Computed values

[HSE06 hybrid DFT] monoclinic hafnium(IV) oxide (P21/c, No. 14), nitrogen incorporated on the oxygen sublattice, on the O site with 3 Hf neighbours at a mean 2.08 Å, net spin 1 μB at charge +4 and 0 μB at charge +3, in a metastable form at charge +4 (remark: it has rearranged away from the named sites; one charge is never the lowest (negative U); such values missed their lab check): emission linewidth at 0 K for electron capture by the +4 charge state = 0.58 eV
[DD-r2SCAN] β-trisilicon tetranitride, osmium incorporated on the silicon sublattice, net spin 1 μB at charge -3 and 2 μB at charge -4 (remark: one charge is never the lowest (negative U); the spin is unsure; an unsure charge correction; such values missed their lab check): PL band width W(0 K) for hole capture by the -4 state = 0.53 eV
[DD-r2SCAN] 4H-carborundum (P63mc, No. 186), interstitial platinum, net spin 1 μB at charge +1 and 0 μB at charge 0 (remark: such values missed their lab check): emission linewidth at 0 K for electron capture by the +1 charge state = 0.42 eV, PL band width W(0 K) for hole capture by the 0 state = 0.32 eV
[r2SCAN meta-GGA] diamond cubic elemental silicon, interstitial boron, net spin 1 μB at charge 0 and 0 μB at charge -1 (remark: one charge is never the lowest (negative U); such values missed their lab check): PL band width W(0 K) for hole capture by the -1 state = 0.15 eV
[HISS] hexagonal gallium mononitride, arsenic incorporated on the gallium sublattice, net spin 1 μB at charge +1 and 0 μB at charge 0 (remark: one charge is never the lowest (negative U); such values missed their lab check): PL band width W(0 K) for hole capture by the 0 state = 0.51 eV